First-principles data

crystal & space group & case & functional & WF [eV] \\
\hline
NiOsSb4 & C2/m, No. 12 & (2 0 -1) slab, spin-paired calculation & r2SCAN+rVV10 & 4.4 \\
RaAu2Bi4 & P42/mnm & (110) surface & r2SCAN+rVV10 & 4.2 \\